Relaxed structures from a DFT study of a Si vacancy near the interface of pseudomorphic Si0.5Ge0.5 on Si(001)

They can include metastable forms and reference structures, such as a clean host or a free molecule. Learned potentials proposed many of the starting structures, and made any amorphous part.

A periodic cell (Ge60Si179, charge +2), relaxed in r2SCAN:
239
Lattice="12.174 0 0 0 12.174 0 0 0 33.1968" pbc="T T T"
Ge 7.91 0.599 0.699
Si 11.592 1.823 0.682
Si 3.046 3.026 0.738
Si 6.678 4.269 0.679
Ge 10.346 5.474 0.676
Ge 1.833 6.673 0.723
Si 5.463 7.967 0.695
Ge 9.117 9.164 0.709
Ge 0.626 10.313 0.707
Si 4.267 11.574 0.733
Ge 0.023 0.025 2.118
Si 3.652 1.21 2.118
Ge 7.25 2.456 2.116
Ge 10.996 3.632 2.107
Si 2.414 4.82 2.118
Ge 6.074 6.112 2.059
Ge 9.784 7.32 2.136
Si 1.226 8.5 2.131
Si 4.891 9.764 2.103
Si 8.48 10.964 2.132
Si 1.862 0.616 3.519
Si 5.445 1.794 3.522
Ge 9.127 3.044 3.526
Si 0.626 4.26 3.526
Ge 4.231 5.478 3.505
Ge 7.898 6.731 3.531
Si 11.634 7.882 3.524
Ge 3.056 9.15 3.514
Si 6.681 10.365 3.515
Ge 10.317 11.56 3.512
Si 6.079 0 4.905
Ge 1.221 2.429 4.947
Ge 4.86 3.621 4.946
Si 0.022 6.067 4.893
Si 3.646 7.307 4.905
Si 7.283 8.565 4.9
Ge 10.99 9.704 4.91
Si 2.463 11.005 4.909
Ge 9.722 1.215 4.995
Ge 8.494 4.875 4.967
Si 7.848 0.618 6.33
Ge 10.392 5.478 6.349
Ge 1.843 6.661 6.314
Ge 5.473 7.904 6.293
Ge 9.121 9.091 6.324
Ge 0.643 10.42 6.336
Si 4.264 11.598 6.281
Si 11.574 1.816 6.376
Si 3.035 3.056 6.365
Si 6.684 4.221 6.355
Ge 3.654 1.217 7.745
Si 7.26 2.416 7.72
Si 10.989 3.628 7.727
Si 2.461 4.851 7.749
Ge 1.201 8.524 7.736
Ge 4.849 9.777 7.701
Ge 8.547 10.988 7.724
Si 0.004 0.039 7.787
Ge 6.08 6.053 7.754
Si 9.718 7.28 7.758
Si 5.481 1.864 9.146
Ge 9.127 3.016 9.078
Si 7.921 6.692 9.124
Ge 6.698 10.367 9.148
Si 10.378 11.546 9.142
Si 1.818 0.622 9.161
Ge 0.627 4.239 9.156
Si 4.244 5.444 9.151
Ge 11.527 7.903 9.179
Ge 3.033 9.152 9.177
Ge 9.734 1.183 10.548
Si 4.832 3.642 10.536
Ge 8.516 4.87 10.519
Si 2.4 10.997 10.534
Ge 6.106 0.061 10.573
Si 1.264 2.42 10.573
Si 0.034 6.077 10.562
Ge 3.656 7.264 10.581
Ge 7.31 8.495 10.562
Si 10.912 9.749 10.555
Ge 10.374 5.488 11.947
Ge 0.584 10.365 11.933
Ge 4.213 11.604 11.946
Si 7.934 0.617 12.003
Ge 11.601 1.804 11.964
Si 3.052 3.052 11.959
Ge 6.668 4.22 11.95
Si 1.819 6.637 11.969
Si 5.488 7.882 11.964
Si 9.12 9.176 11.958
Si 3.646 1.258 13.349
Ge 1.206 8.486 13.34
Ge 4.88 9.725 13.333
Si 7.333 2.423 13.372
Ge 10.965 3.649 13.411
Si 2.436 4.85 13.371
Ge 6.056 6.076 13.41
Ge 9.687 7.332 13.37
Si 8.556 10.977 13.352
Si 12.154 12.152 13.381
Ge 1.825 0.616 14.734
Ge 5.482 1.829 14.766
Si 9.1 3.063 14.773
Si 0.643 4.27 14.766
Si 4.22 5.455 14.799
Si 7.899 6.654 14.794
Ge 11.531 7.946 14.808
Ge 3.059 9.073 14.784
Ge 6.728 10.378 14.757
Si 10.354 11.554 14.752
Ge 9.728 1.219 16.149
Si 6.081 0.002 16.186
Ge 1.228 2.453 16.201
Si 4.867 3.661 16.178
Si 8.512 4.852 16.179
Ge 0.008 6.067 16.192
Si 3.653 7.257 16.204
Ge 7.31 8.499 16.188
Si 10.929 9.793 16.198
Ge 2.431 10.946 16.186
Si 7.89 0.602 17.549
Si 6.678 4.256 17.55
Si 11.551 1.832 17.571
Si 3.095 3.049 17.583
Si 10.319 5.461 17.558
Si 1.845 6.69 17.58
Si 5.466 7.894 17.569
Si 9.13 9.143 17.581
Si 0.579 10.351 17.566
Si 4.281 11.561 17.556
Si 12.161 0.006 18.919
Si 3.676 1.182 18.947
Si 7.3 2.409 18.936
Si 10.942 3.653 18.926
Si 2.444 4.856 18.938
Si 6.088 6.078 18.931
Si 9.744 7.31 18.918
Si 1.207 8.52 18.915
Si 4.86 9.749 18.935
Si 8.489 10.988 18.951
Si 1.818 0.608 20.274
Si 5.493 1.784 20.313
Si 9.116 3.059 20.282
Si 0.601 4.257 20.279
Si 4.272 5.451 20.285
Si 7.91 6.722 20.269
Si 11.568 7.907 20.282
Si 3.038 9.113 20.273
Si 6.663 10.376 20.302
Si 10.339 11.575 20.285
Si 9.677 1.214 21.633
Si 1.193 2.426 21.635
Si 8.511 4.893 21.643
Si 0.002 6.084 21.642
Si 3.661 7.288 21.643
Si 10.973 9.748 21.63
Si 2.48 10.964 21.616
Si 4.877 3.608 21.667
Si 7.302 8.563 21.656
Si 7.845 0.605 22.98
Si 11.531 1.823 23.001
Si 3.02 3.045 23
Si 6.696 4.27 23.007
Si 10.346 5.483 22.998
Si 1.83 6.693 22.998
Si 5.484 7.907 22.999
Si 9.15 9.138 23.002
Si 0.634 10.357 22.999
Si 4.306 11.578 22.971
Si 12.172 0.004 24.347
Si 3.687 1.226 24.33
Si 7.281 2.428 24.345
Si 4.912 9.756 24.331
Si 8.494 10.965 24.332
Si 10.947 3.654 24.356
Si 2.432 4.874 24.363
Si 6.088 6.09 24.37
Si 9.745 7.307 24.361
Si 1.228 8.527 24.35
Si 1.836 0.603 25.699
Si 5.479 1.834 25.73
Si 9.132 3.032 25.713
Si 0.605 4.266 25.717
Si 4.26 5.48 25.72
Si 7.919 6.698 25.722
Si 11.571 7.921 25.718
Si 3.049 9.155 25.698
Si 6.705 10.349 25.73
Si 10.34 11.579 25.707
Si 6.088 0.003 27.081
Si 9.737 1.217 27.081
Si 1.23 2.441 27.064
Si 4.87 3.659 27.087
Si 8.516 4.863 27.075
Si 0.001 6.094 27.079
Si 3.661 7.319 27.063
Si 7.309 8.519 27.085
Si 10.949 9.746 27.07
Si 2.443 10.967 27.069
Si 7.91 0.61 28.444
Si 11.58 1.825 28.432
Si 3.046 3.049 28.441
Si 6.699 4.258 28.447
Si 10.349 5.474 28.435
Si 1.831 6.713 28.431
Si 5.478 7.912 28.436
Si 9.13 9.136 28.444
Si 0.608 10.362 28.427
Si 4.262 11.571 28.441
Si 0.014 0.007 29.799
Si 3.651 1.223 29.802
Si 7.302 2.431 29.81
Si 10.965 3.652 29.797
Si 2.443 4.883 29.795
Si 6.082 6.086 29.799
Si 9.731 7.302 29.797
Si 1.218 8.537 29.792
Si 4.868 9.738 29.791
Si 8.521 10.963 29.807
Si 11.562 7.919 31.144
Si 1.839 0.609 31.174
Si 5.469 1.831 31.172
Si 9.138 3.038 31.158
Si 0.625 4.261 31.154
Si 4.263 5.483 31.172
Si 7.901 6.698 31.161
Si 3.047 9.138 31.158
Si 6.686 10.351 31.157
Si 10.358 11.576 31.153
Si 9.769 1.224 32.524
Si 1.238 2.44 32.534
Si 4.848 3.651 32.542
Si 8.491 4.857 32.507
Si 0.007 6.094 32.49
Si 3.666 7.321 32.523
Si 7.279 8.525 32.517
Si 10.955 9.747 32.5
Si 2.471 10.96 32.534
Si 6.058 12.167 32.52

A periodic cell (Ge60Si179, charge +2), relaxed in r2SCAN:
239
Lattice="12.174 0 0 0 12.174 0 0 0 33.1968" pbc="T T T"
Ge 7.915 0.601 0.705
Si 11.596 1.824 0.689
Si 3.052 3.031 0.74
Si 6.682 4.272 0.684
Ge 10.354 5.476 0.678
Ge 1.84 6.677 0.727
Si 5.468 7.969 0.698
Ge 9.122 9.164 0.714
Ge 0.632 10.314 0.71
Si 4.273 11.576 0.738
Ge 0.028 0.025 2.122
Si 3.658 1.215 2.121
Ge 7.255 2.458 2.12
Ge 11.001 3.634 2.112
Si 2.419 4.823 2.123
Ge 6.078 6.114 2.064
Ge 9.79 7.32 2.141
Si 1.232 8.503 2.135
Si 4.897 9.767 2.107
Si 8.485 10.966 2.138
Si 1.868 0.618 3.522
Si 5.45 1.796 3.527
Ge 9.132 3.046 3.531
Si 0.632 4.263 3.53
Ge 4.236 5.48 3.51
Ge 7.904 6.733 3.536
Si 11.64 7.884 3.528
Ge 3.062 9.153 3.519
Si 6.686 10.366 3.52
Ge 10.322 11.56 3.517
Si 6.084 0.002 4.909
Ge 1.227 2.431 4.95
Si 0.027 6.07 4.898
Si 3.65 7.309 4.91
Si 7.289 8.566 4.905
Ge 10.995 9.706 4.915
Si 2.469 11.008 4.913
Ge 9.728 1.216 5
Ge 4.866 3.623 4.952
Ge 8.499 4.877 4.973
Si 7.854 0.619 6.335
Ge 1.849 6.663 6.32
Ge 5.478 7.906 6.298
Ge 9.125 9.093 6.329
Ge 0.648 10.422 6.34
Si 4.27 11.599 6.285
Si 11.58 1.818 6.38
Si 3.04 3.057 6.37
Si 6.69 4.223 6.361
Ge 10.398 5.48 6.355
Si 7.266 2.417 7.725
Si 10.995 3.629 7.732
Ge 1.206 8.526 7.741
Ge 4.853 9.779 7.706
Ge 8.551 10.99 7.729
Si 0.01 0.041 7.79
Ge 3.66 1.217 7.751
Si 2.467 4.853 7.753
Ge 6.086 6.055 7.759
Si 9.722 7.282 7.763
Ge 9.134 3.018 9.084
Si 7.925 6.695 9.13
Si 10.383 11.55 9.145
Si 1.823 0.621 9.165
Si 5.487 1.866 9.151
Ge 0.634 4.241 9.162
Si 4.25 5.445 9.156
Ge 11.531 7.904 9.184
Ge 3.038 9.153 9.182
Ge 6.702 10.368 9.153
Si 4.838 3.643 10.542
Ge 8.521 4.872 10.522
Si 2.404 10.997 10.541
Ge 6.109 0.062 10.578
Ge 9.74 1.184 10.554
Si 1.27 2.42 10.576
Si 0.04 6.079 10.566
Ge 3.663 7.265 10.584
Ge 7.312 8.498 10.569
Si 10.916 9.753 10.557
Ge 10.379 5.491 11.95
Ge 0.587 10.364 11.94
Si 7.937 0.619 12.009
Ge 11.608 1.806 11.969
Si 3.057 3.051 11.965
Ge 6.673 4.223 11.956
Si 1.827 6.638 11.973
Si 5.492 7.884 11.973
Si 9.127 9.182 11.96
Ge 4.217 11.603 11.952
Ge 1.216 8.482 13.346
Ge 4.882 9.729 13.342
Si 3.651 1.258 13.355
Si 7.337 2.424 13.377
Ge 10.967 3.651 13.412
Si 2.441 4.851 13.373
Ge 6.063 6.078 13.413
Ge 9.694 7.339 13.365
Si 8.559 10.979 13.357
Si 12.159 12.153 13.387
Ge 1.83 0.615 14.746
Ge 5.484 1.833 14.773
Si 9.106 3.062 14.776
Si 0.642 4.27 14.769
Si 4.221 5.456 14.8
Si 7.911 6.664 14.792
Ge 11.543 7.94 14.809
Ge 3.061 9.078 14.8
Ge 6.733 10.379 14.766
Si 10.359 11.555 14.756
Si 6.086 0.005 16.189
Ge 9.725 1.216 16.155
Ge 1.228 2.458 16.201
Si 4.866 3.669 16.177
Si 8.518 4.861 16.167
Ge 0.01 6.058 16.205
Si 3.658 7.257 16.205
Ge 7.317 8.496 16.188
Si 10.946 9.784 16.188
Ge 2.434 10.955 16.209
Si 6.691 4.272 17.534
Si 7.891 0.6 17.561
Si 11.549 1.826 17.58
Si 3.087 3.053 17.585
Si 10.313 5.446 17.574
Si 1.849 6.695 17.587
Si 5.467 7.899 17.574
Si 9.159 9.136 17.565
Si 0.572 10.355 17.588
Si 4.294 11.571 17.577
Si 3.67 1.208 18.94
Si 7.293 2.44 18.902
Si 2.445 4.865 18.941
Si 6.089 6.08 18.924
Si 9.752 7.301 18.917
Si 1.218 8.527 18.926
Si 4.87 9.743 18.93
Si 8.519 10.954 18.917
Si 12.156 0.019 18.951
Si 10.941 3.628 18.951
Si 1.829 0.612 20.293
Si 5.513 1.825 20.316
Si 9.083 3.023 20.318
Si 0.599 4.258 20.289
Si 4.269 5.476 20.294
Si 7.919 6.7 20.27
Si 11.575 7.904 20.283
Si 3.051 9.137 20.288
Si 6.72 10.351 20.302
Si 10.305 11.569 20.323
Si 1.194 2.431 21.641
Si 8.522 4.883 21.642
Si 0.008 6.089 21.649
Si 3.659 7.306 21.644
Si 7.312 8.515 21.642
Si 10.978 9.74 21.638
Si 2.461 10.965 21.641
Si 6.138 -0.001 21.66
Si 9.678 1.207 21.698
Si 4.859 3.646 21.653
Si 11.523 1.829 23.024
Si 3.028 3.037 23.01
Si 6.711 4.222 22.991
Si 10.346 5.502 22.999
Si 1.835 6.699 23.006
Si 5.492 7.896 23
Si 9.131 9.176 22.983
Si 0.628 10.36 23.006
Si 4.309 11.572 23.012
Si 7.346 2.404 24.348
Si 8.52 11.007 24.335
Si 0.012 0.01 24.364
Si 3.657 1.216 24.359
Si 10.966 3.68 24.369
Si 2.441 4.872 24.364
Si 6.099 6.066 24.37
Si 9.743 7.335 24.369
Si 1.226 8.529 24.36
Si 4.876 9.726 24.359
Si 1.836 0.617 25.727
Si 5.509 1.798 25.691
Si 9.153 3.026 25.71
Si 0.62 4.275 25.728
Si 4.271 5.471 25.72
Si 7.923 6.7 25.713
Si 11.572 7.931 25.72
Si 3.049 9.133 25.721
Si 6.695 10.386 25.691
Si 10.34 11.606 25.702
Si 6.091 0.003 27.092
Si 9.751 1.227 27.104
Si 1.227 2.445 27.083
Si 4.899 3.65 27.068
Si 8.52 4.869 27.076
Si 0.007 6.101 27.085
Si 3.659 7.306 27.076
Si 7.324 8.538 27.064
Si 10.945 9.751 27.072
Si 2.443 10.963 27.078
Si 7.916 0.613 28.448
Si 3.064 3.042 28.431
Si 6.708 4.255 28.443
Si 10.357 5.475 28.436
Si 1.835 6.707 28.442
Si 5.485 7.925 28.421
Si 9.131 9.145 28.442
Si 0.61 10.369 28.429
Si 4.261 11.569 28.446
Si 11.586 1.835 28.453
Si 0.019 0.009 29.811
Si 3.658 1.223 29.806
Si 7.309 2.433 29.817
Si 10.969 3.658 29.81
Si 2.455 4.879 29.794
Si 6.093 6.095 29.791
Si 9.733 7.304 29.795
Si 1.218 8.539 29.794
Si 4.875 9.74 29.793
Si 8.524 10.967 29.814
Si 11.567 7.92 31.145
Si 1.845 0.611 31.18
Si 5.474 1.833 31.175
Si 9.141 3.042 31.167
Si 0.636 4.259 31.159
Si 4.271 5.489 31.167
Si 7.907 6.7 31.161
Si 3.051 9.141 31.159
Si 6.69 10.353 31.161
Si 10.363 11.577 31.159
Si 9.773 1.225 32.53
Si 1.243 2.441 32.541
Si 4.856 3.657 32.542
Si 8.495 4.861 32.512
Si 0.016 6.096 32.492
Si 3.671 7.324 32.524
Si 7.284 8.527 32.52
Si 10.96 9.747 32.505
Si 2.479 10.962 32.538
Si 6.063 12.17 32.525

A periodic cell (Ge60Si179, charge -2), relaxed in r2SCAN:
239
Lattice="12.174 0 0 0 12.174 0 0 0 33.1968" pbc="T T T"
Ge 7.915 0.582 0.686
Si 11.595 1.803 0.671
Si 3.051 3.009 0.727
Si 6.685 4.25 0.665
Ge 10.354 5.457 0.659
Ge 1.841 6.657 0.708
Si 5.474 7.948 0.681
Ge 9.122 9.147 0.693
Ge 0.631 10.294 0.691
Si 4.273 11.558 0.721
Ge 0.029 0.007 2.108
Si 3.658 1.197 2.111
Ge 7.256 2.441 2.108
Ge 11.002 3.617 2.098
Si 2.42 4.807 2.11
Ge 6.083 6.096 2.05
Ge 9.792 7.305 2.125
Si 1.234 8.486 2.121
Si 4.899 9.75 2.093
Si 8.486 10.949 2.122
Si 1.864 0.611 3.515
Si 5.447 1.79 3.52
Ge 9.129 3.04 3.524
Si 0.629 4.256 3.522
Ge 4.233 5.474 3.5
Ge 7.904 6.727 3.527
Si 11.639 7.877 3.519
Ge 3.06 9.147 3.509
Si 6.685 10.36 3.511
Ge 10.32 11.553 3.509
Ge 1.224 2.428 4.948
Ge 4.862 3.62 4.948
Si 0.025 6.066 4.893
Si 3.649 7.306 4.905
Si 7.288 8.563 4.899
Ge 10.996 9.702 4.911
Si 2.469 11.005 4.91
Si 6.082 12.173 4.906
Ge 9.726 1.212 4.995
Ge 8.497 4.873 4.97
Si 7.848 0.627 6.337
Ge 1.843 6.67 6.32
Ge 5.473 7.914 6.296
Ge 9.12 9.1 6.329
Ge 0.645 10.429 6.343
Si 4.265 11.607 6.287
Si 11.573 1.826 6.383
Si 3.034 3.065 6.374
Si 6.682 4.23 6.363
Ge 10.392 5.487 6.355
Si 7.26 2.429 7.73
Si 10.987 3.638 7.739
Ge 1.203 8.536 7.748
Ge 4.852 9.79 7.711
Ge 8.548 11 7.733
Si 0.009 0.053 7.796
Ge 3.656 1.229 7.758
Si 2.458 4.862 7.761
Ge 6.076 6.065 7.765
Si 9.717 7.291 7.767
Ge 9.121 3.039 9.096
Si 7.916 6.713 9.135
Si 1.817 0.644 9.18
Si 5.48 1.888 9.165
Ge 0.621 4.259 9.176
Si 4.236 5.467 9.17
Ge 11.522 7.923 9.192
Ge 3.032 9.173 9.194
Ge 6.696 10.389 9.164
Si 10.378 11.569 9.153
Ge 8.507 4.898 10.539
Ge 6.103 0.085 10.593
Ge 9.732 1.204 10.565
Si 1.264 2.444 10.598
Si 4.83 3.669 10.56
Si 0.025 6.102 10.582
Ge 3.649 7.29 10.607
Ge 7.309 8.519 10.579
Si 10.913 9.776 10.569
Si 2.401 11.021 10.556
Si 7.929 0.649 12.028
Ge 11.594 1.833 11.988
Si 3.049 3.091 11.992
Ge 6.659 4.26 11.986
Ge 10.358 5.532 11.971
Si 1.801 6.674 11.998
Si 5.485 7.917 11.989
Si 9.118 9.216 11.975
Ge 0.582 10.389 11.955
Ge 4.21 11.634 11.975
Si 12.15 0.004 13.403
Si 3.646 1.295 13.379
Si 7.326 2.455 13.4
Ge 10.95 3.689 13.422
Si 2.435 4.901 13.406
Ge 6.054 6.125 13.448
Ge 9.676 7.384 13.398
Ge 1.189 8.517 13.385
Ge 4.883 9.758 13.366
Si 8.547 11.009 13.379
Ge 1.817 0.647 14.757
Ge 5.479 1.867 14.809
Si 9.095 3.103 14.798
Si 0.622 4.314 14.78
Si 7.893 6.732 14.841
Ge 3.054 9.105 14.814
Ge 6.724 10.419 14.806
Si 10.347 11.588 14.778
Si 4.216 5.526 14.851
Ge 11.498 8.006 14.867
Si 6.076 0.041 16.239
Ge 9.717 1.251 16.169
Ge 1.215 2.503 16.202
Si 4.866 3.722 16.201
Si 8.508 4.912 16.183
Ge 12.168 6.106 16.22
Ge 2.433 10.977 16.207
Si 3.683 7.338 16.28
Ge 7.293 8.559 16.272
Si 10.865 9.845 16.275
Si 7.902 0.643 17.594
Si 11.551 1.86 17.583
Si 3.076 3.079 17.58
Si 6.689 4.341 17.564
Si 10.297 5.516 17.593
Si 1.843 6.723 17.598
Si 0.571 10.377 17.577
Si 4.264 11.576 17.6
Si 5.45 8.062 17.718
Si 9.05 9.286 17.724
Si 0.008 0.03 18.934
Si 3.692 1.248 18.919
Si 7.268 2.484 18.905
Si 10.928 3.681 18.94
Si 2.451 4.886 18.941
Si 1.198 8.541 18.93
Si 6.084 6.159 18.954
Si 9.695 7.371 18.951
Si 4.952 9.95 19.157
Si 8.322 11.104 19.162
Si 1.865 0.591 20.27
Si 5.594 1.543 20.271
Si 9.096 3.076 20.285
Si 0.613 4.256 20.278
Si 4.301 5.407 20.301
Si 7.855 6.869 20.342
Si 11.552 7.924 20.29
Si 3.043 9.124 20.264
Si 10.341 11.608 20.266
Si 6.41 11.252 20.974
Si 9.734 1.23 21.649
Si 1.239 2.413 21.623
Si 4.94 3.484 21.572
Si 8.495 4.944 21.622
Si 0.006 6.084 21.635
Si 3.682 7.276 21.628
Si 10.93 9.757 21.637
Si 2.448 10.922 21.65
Si 7.207 8.809 21.656
Si 7.841 0.377 22.764
Si 4.467 11.419 22.759
Si 11.584 1.809 22.98
Si 3.102 2.973 22.954
Si 6.71 4.182 22.962
Si 10.351 5.457 22.985
Si 1.853 6.664 22.981
Si 5.513 7.872 22.997
Si 9.117 9.098 23.003
Si 0.605 10.326 22.981
Si 3.759 1.074 24.199
Si 7.317 2.263 24.2
Si 10.969 3.622 24.336
Si 2.468 4.81 24.316
Si 6.097 6.015 24.323
Si 9.754 7.275 24.345
Si 1.227 8.493 24.339
Si 4.864 9.696 24.325
Si 8.555 10.94 24.333
Si 0.014 12.149 24.342
Si 1.905 0.555 25.622
Si 5.508 1.756 25.629
Si 9.114 2.949 25.626
Si 0.634 4.224 25.684
Si 4.277 5.429 25.692
Si 7.921 6.641 25.686
Si 11.58 7.877 25.704
Si 3.056 9.096 25.698
Si 6.711 10.305 25.67
Si 10.366 11.535 25.708
Si 1.267 2.381 27.012
Si 4.894 3.582 27.018
Si 8.527 4.79 27.015
Si 3.66 7.261 27.048
Si 7.313 8.48 27.041
Si 2.45 10.927 27.044
Si 6.104 12.13 27.033
Si 9.757 1.185 27.055
Si 0.023 6.047 27.056
Si 10.973 9.707 27.064
Si 7.921 0.573 28.407
Si 11.604 1.793 28.391
Si 3.07 3.003 28.398
Si 6.707 4.207 28.398
Si 10.354 5.422 28.391
Si 1.843 6.663 28.423
Si 5.488 7.872 28.405
Si 9.135 9.093 28.412
Si 0.629 10.325 28.414
Si 4.277 11.535 28.404
Si 3.665 1.184 29.773
Si 7.312 2.393 29.78
Si 10.986 3.613 29.767
Si 2.461 4.833 29.771
Si 6.094 6.04 29.762
Si 9.741 7.256 29.76
Si 1.235 8.501 29.777
Si 4.88 9.703 29.761
Si 8.529 10.927 29.776
Si 0.024 12.151 29.776
Si 5.477 1.802 31.149
Si 9.149 3.008 31.129
Si 0.636 4.227 31.135
Si 4.276 5.45 31.149
Si 7.91 6.663 31.132
Si 11.568 7.887 31.118
Si 3.063 9.109 31.141
Si 6.694 10.322 31.133
Si 10.364 11.549 31.128
Si 1.848 0.583 31.152
Si 9.776 1.198 32.504
Si 1.247 2.412 32.521
Si 4.859 3.624 32.526
Si 8.501 4.828 32.485
Si 0.02 6.068 32.469
Si 3.682 7.293 32.506
Si 7.288 8.496 32.493
Si 10.963 9.72 32.478
Si 2.482 10.936 32.516
Si 6.066 12.14 32.502
